Within rev-vdW-DF2, HgSnS2 (P-6m2) is found to have a volume of 31.9 Å³/atom.

monoclinic Fe7Co6Ni intermetallic (P2/m, No. 10) (+0.5% isotropic strain within the (001) plane) was studied in r2SCAN meta-GGA, where its net magnetic moment equals 2.35 μB/atom.

B1 KF (at a pressure of 8 GPa) was studied in GW (G0W0@PBE), where its calculated band gap equals 10.65 eV. As measured, KF (rocksalt, Fm-3m) at ambient pressure has a band gap of 10.7 eV.

Within HSE06@PBE, KNO3 phase IV (Pnma) (+1% biaxial strain in the (001) plane) is found to have a calculated smallest direct gap of 5.018 eV.

Within DFT (PBE), Pb2OF5 (C2/m) is found to have a mean electron effective mass of 0.46 m_e.

A nanosheet of Ga5SbSe9 was studied in DFT (PBEsol) (remark: doubtful), where its mean electron effective mass equals 0.32 m_e.

Within PBE+D3, cubic SnSi3C4 (P-43m, No. 215) (-3.6% strain applied along the [111] axis) is found to have an energy relative to the unstrained cell of 21.62 meV/atom and a uniaxial stress, positive in tension of -16.63 GPa.

trigonal GaAlAsSb (P3m1, No. 156) (+0.8% strain applied along the [0001] axis) was studied in DFT-LDA (remark: without LO-TO splitting), where its highest zone-center phonon frequency equals 329 cm-1.

trigonal scandium indium gallium oxide (ScInGa2O6) (P3m1, No. 156) (+1% isotropic strain within the (0001) plane) was studied in r2SCAN0, where its calculated smallest direct gap equals 4.634 eV.

tetragonal PtGeSSe (P4mm, No. 99) was studied in DFT (PBEsol), where its volume equals 17.7 Å³/atom.

Within SevenNet-l3i5 (machine-learned potential), monoclinic CoNi3Ge2Si2 (Pm, No. 6) (+1.5% isotropic strain within the (001) plane) is found to have an energy relative to the unstrained cell of 2.823 meV/atom and a mean in-plane stress, positive in tension of 2.333 GPa.

cubic RhCo intermetallic (Pm-3m, No. 221) was studied in DFT (PBE) (remark: without LO-TO splitting), where its highest zone-center phonon frequency equals 186 cm-1.

orthorhombic In3Ga3PAs5 (Pmm2, No. 25) (+0.75% strain applied along the [001] axis) was studied in r2SCAN meta-GGA, where its lattice constant a equals 4.124 Å, its lattice constant b equals 12.35 Å, its lattice constant c equals 5.921 Å, its density equals 5.282 g/cm³, its mean distance to the nearest neighbour equals 2.489 Å and its shortest distance from Ga to its first shell of neighbours equals 2.399 Å.

rhombohedral Nb5CN4 (R-3m, No. 166) was studied in DFT (PBEsol), where its formation energy equals -1.10 eV/atom.

rhombohedral Ba2NdSbO6 (R-3, No. 148) (-1.2% strain applied along the [0001] axis) was studied in r2SCAN+D3(BJ) (remark: 4f moments left out), where its net magnetic moment equals 0.00 μB/atom.

Within DFT-LDA, orthorhombic yttrium indium nitride (Y3In5N8) (Cmm2, No. 35) is found to have a volume of 12.9 Å³/atom.

tetragonal calcium palladium silicide (CaPd2Si2) (I4/mmm, No. 139) (at a pressure of 6 GPa) was studied in PET-MAD-S 1.6 (machine-learned potential), where its volume equals 16.5 Å³/atom.

Cd4SbB3O10 (Cm) (-1% biaxial strain in the (010) plane) was studied in DFT-LDA, where its calculated smallest direct gap equals 2.582 eV.

orthorhombic IrNiCu2 intermetallic (Pmm2, No. 25) was studied in DFT (PBE), where its density of states within about 0.2 eV of the Fermi level equals 1.201 states/eV per atom, its mean Fermi velocity equals 2.414 10⁵ m/s, its Drude plasma energy (mean over directions) equals 4.776 eV and its resistivity times mean free path, ρλ (mean over directions) equals 7.801 10⁻¹⁶ Ω m².

Within DFT (PBE), cubic bismuth ruthenium aluminum oxide (Bi2RuAlO6) (Fm-3m, No. 225) (at a pressure of 8 GPa) (remark: doubtful) is found to have a largest spin moment on one atom of 0.028 μB.

MoNbN2 (P-6m2) was studied in MACE-MPA-0 (machine-learned potential), where its volume equals 10.5 Å³/atom.

tetragonal NbTa intermetallic (P4/mmm, No. 123) was studied in DFT-LDA, where its lowest optical phonon at the zone centre (negative if imaginary) equals 118.0 cm⁻¹.

WTeO6 (R-3) (+3% biaxial strain in the (0001) plane, other dimensions held) was studied in PET-OMat-S (machine-learned potential), where its energy relative to the unstrained cell equals 10.28 meV/atom and its mean in-plane stress, positive in tension equals 4.098 GPa.

A nanosheet of TiSeTe was studied in DFT (PBEsol), where its mean distance to the nearest neighbour equals 2.597 Å, its height between the outermost atoms equals 3.286 Å, its lattice constant a equals 3.570 Å and its mean distance from the Ti site to its 6 nearest neighbours equals 2.641 Å.